Computed values

clean p(2×2) Si(100) with tilted (buckled) surface dimers and adsorbed H2O2 (non-dissociative adsorption, θ = 0.85 nm⁻²) was studied in r²SCAN+rVV10 (remark: at best metastable, as a reacted form is lower in r2SCAN+rVV10), where its shortest bond from adsorbate O to surface Si equals 1.92 Å, its largest change in O-H bond length on adsorption equals 0.034 Å and its largest change in O-O bond length on adsorption equals 0.013 Å.